First-principles data

DD-r²SCAN predicts that a scandium–fluorine defect pair (Sc(Si)–F(i)) in 4H-carborundum (energetically preferred configuration in each charge state) (remark: not checked against measurements) has a lowest eigenvalue of the elastic dipole tensor in charge state 0 (positive for lattice expansion) of 24.9 eV, a middle principal value of the elastic dipole tensor Pij at q = 0 (positive = expands the crystal) of 25.1 eV and a maximum eigenvalue of the elastic dipole tensor Pij for q = 0 (positive = expansive) of 36.4 eV.
HSE06 gives a boron–zirconium defect pair (BAl–ZrAl) in wurtzite aluminium nitride (energetically preferred configuration in each charge state) (remark: not checked against measurements) a lowest principal elastic dipole moment at charge -1 and EF = Ev (positive sign: defect expands the lattice) of -4.2 eV, an intermediate principal value of the elastic dipole tensor (positive = expansive) for charge state -1, Fermi level at the VBM of 5.0 eV and a maximum principal elastic dipole, charge -1, EF − E_VBM = 0 (positive for expansion) of 19.4 eV.
r²SCAN gives a hafnium–magnesium defect pair (HfAl–MgAl) in α-aluminium oxide (energetically preferred configuration in each charge state) (remark: the supercell may bias an open shell's anisotropy; not checked against measurements) a lowest principal elastic dipole moment at charge -1 and EF = Ev (positive sign: defect expands the lattice) of 12.0 eV, an intermediate principal value of the elastic dipole tensor (positive = expansive) for charge state -1, Fermi level at the VBM of 32.9 eV and a maximum principal elastic dipole, charge -1, EF − E_VBM = 0 (positive for expansion) of 32.9 eV.
DD-r²SCAN gives a magnesium–silicon defect pair (MgGa–SiGa) in wurtzite gallium(III) nitride (space group P6_3mc, #186) (energetically preferred configuration in each charge state) (remark: not checked against measurements) a lowest eigenvalue of the elastic dipole tensor in charge state 0 (positive for lattice expansion) of -4.6 eV, a middle principal value of the elastic dipole tensor Pij at q = 0 (positive = expands the crystal) of -3.6 eV and a maximum eigenvalue of the elastic dipole tensor Pij for q = 0 (positive = expansive) of -1.9 eV.